Computed values

argentic oxide in P4_2/mmc, substitutional N on the O site, dopant: N, 12.5% by PBEsol => density of states within about 0.4 eV of the Fermi level 0.438 states/eV per atom
In2CO in R3m, neutral In vacancy (next to 1 C and 3 O), 28-atom cell by vdW-DF-cx => density of states within about 0.4 eV of the Fermi level 0.249 states/eV per atom
Mg5Au in R32, Pt substituting for Au, 1 in 4 by PBE (remark: doubtful) => density of states within about 0.4 eV of the Fermi level 0.337 states/eV per atom
WMo in Amm2 by PBE => density of states within about 0.4 eV of the Fermi level 0.562 states/eV per atom
BaAu5 in P6/mmm, neutral C interstitial, 36-atom supercell by r²SCAN => density of states within about 0.4 eV of the Fermi level 0.354 states/eV per atom
InGa2AsSb2 in P3m1, Sn substituting for Sb (next to 1 Ga and 3 In), 1 in 8 by PBE => density of states within about 0.4 eV of the Fermi level 0.132 states/eV per atom
IrPtGeSi in Pm, substitutional Zn on the Pt site (10-fold site), doped with 25% zinc, biaxially strained by -1.5% in the ordered crystal's own (001) plane by r²SCAN => density of states within about 0.4 eV of the Fermi level 0.258 states/eV per atom
TaZr3Si4 in Pm by PBE => density of states within about 0.4 eV of the Fermi level 0.382 states/eV per atom
IrPdGe in P4/nmm, neutral Ge antisite on the Pd site, 24-atom supercell by LDA => density of states within about 0.4 eV of the Fermi level 0.513 states/eV per atom
WTaTe4 in P-6m2, substitutional vanadium on the Ta site, sublattice concentration 1/4 by LDA => density of states within about 0.4 eV of the Fermi level 0.408 states/eV per atom, spin polarisation near the Fermi level -5.65 %, net spin moment of the cell 1.709 μB, largest spin moment on one atom 1.221 μB
ThRh2Si2 in I4/mmm by r²SCAN+rVV10 => density of states within about 0.4 eV of the Fermi level 0.485 states/eV per atom
ordered Ta0.2Nb0.8N in Amm2, substitutional Cl on the N site (site 5 of 5), dopant: Cl, 20% by PBEsol => density of states within about 0.4 eV of the Fermi level 0.312 states/eV per atom
Ti3CN2 in P-1, substitutional F on the N site (site 3 of 3), sublattice concentration 1/12 by r²SCAN => density of states within about 0.4 eV of the Fermi level 0.346 states/eV per atom
HfTaN2 in P-6m2, neutral Hf antisite on the Ta site, 36-atom supercell by PBE => density of states within about 0.4 eV of the Fermi level 0.340 states/eV per atom
In2NP in R3m by PBE => density of states within about 0.4 eV of the Fermi level 0.102 states/eV per atom
barium ferroniobate in P4/mmm, substitutional Pb on the Ba site, sublattice concentration 1/6 by PBEsol (remark: not the ground state) => density of states within about 0.4 eV of the Fermi level 0.234 states/eV per atom, spin polarisation near the Fermi level -37.55 %, net spin moment of the cell 11.65 μB, largest spin moment on one atom 3.159 μB
WTaS2Se2 in P-6m2, neutral Se antisite on the S site, 24-atom supercell by PBE+D3(BJ) => density of states within about 0.4 eV of the Fermi level 0.364 states/eV per atom
NbVC2 in R-3m, neutral Nb vacancy, 28-atom cell by PBE => density of states within about 0.4 eV of the Fermi level 0.388 states/eV per atom
Sn6Ge3Pb2Si in C2 by PBE => density of states within about 0.4 eV of the Fermi level 0.149 states/eV per atom, energy of mixing from Sn2GeSi and Sn2GePb in the P-4m2 structure 7.645 meV/atom
ZnSiS3, sheet by PBEsol => density of states within about 0.4 eV of the Fermi level 0.234 states/eV per atom
Li6FeNiN4 in I222, neutral H interstitial, 24-atom supercell by LDA => density of states within about 0.4 eV of the Fermi level 0.339 states/eV per atom, spin polarisation near the Fermi level 13.94 %, net spin moment of the cell 3.041 μB, largest spin moment on one atom 1.885 μB
Mo3ReS6Se2 in Cm by PBE+D3(BJ) (remark: doubtful: it relaxed to a cell whose proportions differ from the given one's by over 8%) => density of states within about 0.4 eV of the Fermi level 0.254 states/eV per atom
Ta7W in Im-3m, neutral W vacancy, 32-atom cell by PBEsol => density of states within about 0.4 eV of the Fermi level 1.185 states/eV per atom
Sn2Si3C4Ge in Cm by optB88-vdW => density of states within about 0.4 eV of the Fermi level 0.110 states/eV per atom